Computed values

Crystal & Space group & Theory & Result & observed \\
\hline
2H-tungsten(IV) sulfide & P6$_3$/mmc & r2SCAN+D4 & volumetric mass density 7.53 g/cm³; signed distance to the hull of all other phases (positive above) -921 meV/atom & density = 7.5 g/cm³ (hexagonal, 298 K) \\
monoclinic Ac$_2$InSe$_4$Cl & C2/m & hybrid DFT (HSE06) & computed smallest direct gap 1.37 eV & - \\
orthorhombic Hf$_2$BN & Cmcm & DFT (r2SCAN) & volumetric mass density 12.92 g/cm³; signed distance to the hull of all other phases (positive above) 63 meV/atom; atomisation energy per atom 7.27 eV/atom; density of states at the Fermi level 0.24 per eV per atom & - \\
orthorhombic SrSb & Pmmn & DFT (r2SCAN) & average volume per atom 37.7 Å³/atom & - \\